SiO2 glass, one HCl molecule, at one supercell's bottleneck, ringed by 8 Si and 8 O atoms and centred 2.03 Å from the nearest atom of the empty host, with a closest H–O contact of 1.91 Å by r2SCAN+rVV10 (remark: a learned potential made the glass) => distance covered in the barrier-crossing hop 5.3 Å, largest net atomic displacement in the glass network on barrier crossing 0.5 Å, single-jump Ea from the less stable side (coarser settings) 1.07 eV, barrier height of that single hop above the lower of its two minima, at coarser numerical settings 1.62 eV